Within r²SCAN+rVV10//rev-vdW-DF2, the reaction H2* → 2 H* on Ru(0001) precovered with 1.3 chd per nm² (1.59 nm² cell, chd: 1,3-cyclohexadiene) (remark: not checked against measurements; the search may have missed a lower arrangement of the layer) is found to have an energy of reaction with all species adsorbed separately of -0.75 eV.